AM05 predicts that Ta substituting for Hf in HfVO4 (Cmmm) (1 in 4) (remark: doubtful: it includes the strain energy of another functional's geometry) has a substitution energy of 1.43 eV.

DFT-LDA predicts that the (010) surface of NbWMo2 (Cmm2) (9.1 Å film) has a density of states within about 0.2 eV of the Fermi level of 0.818 states/eV per atom.